Calculated properties

crystal & space group & system & theory & remark & result \\
\hline
MgCu2SnS4 & I-4 & +1.5% uniaxial strain along [001] & GLLB-SC & - & hole effective mass mh* harmonically averaged over directions 0.448 mₑ \\
Pt3Ni3P2 & P-4m2 & - & PBEsol & - & formation energy -0.12 eV/atom \\
Ta2NbRu3 & P4/mmm & - & PET-MAD-S 1.6 (machine-learned potential) & - & atomic volume 15.9 A^3/atom \\
TaVRe & Imma & +1% uniaxial strain parallel to [001] & PET-MAD-S 1.6 (machine-learned potential) & - & E(ε) − E(0) 0.674 meV per atom; uniaxial normal stress (compression negative) 1.433 GPa \\
YGe2SbTe5 & P3m1 & at a pressure of 4 GPa & HSE06@PBE & doubtful: the step to a band edge, which was taken from another method's bands, may not hold here & calculated energy gap 0.49 eV \\
Hf2ZrNbO8 & Pmm2 & under biaxial strain of +1% in the (001) plane & revPBE & doubtful: the average over energy may be far from the value at the Fermi level itself, and can even change the other way & N(E) within ~0.4 eV of EF 0.252 states/eV per atom \\
GaAl2NAs2 & Imm2 & - & LDA & doubtful: it includes the strain energy of another functional's geometry & formation energy -0.59 eV/atom \\
PrBiTe2Cl2 & P4mm & +0.5% uniaxial strain parallel to [110] & PBE+D3(BJ) & - & magnetic moment per atom 0.33 μB per atom \\
Ti3AlC & Pm-3m & at 2 GPa & r2SCAN & - & N(E) within ~0.2 eV of EF 0.537 states/eV per atom \\
TiMoRu2 & P4/mmm & - & LDA & - & N(E) within ~0.2 eV of EF 0.754 states/eV per atom; average vF 4.371 10⁵ m/s \\
TiZr2O6 & I4/mmm & - & PBEsol & - & mass per unit volume 5.847 g/cc; mean nearest-neighbour (NN) spacing 2.146 angstrom; a-axis length 3.521 angstrom; lattice parameter c 14.95 angstrom; mean Ti-site bond distance (CN = 8) 2.123 angstrom \\
Cd3Se3O10 & P21 & -3% biaxial strain in the (010) plane & PBEsol & - & E(ε) − E(0) 8.099 meV per atom; ⟨σ∥⟩ (tension positive) -2.907 GPa \\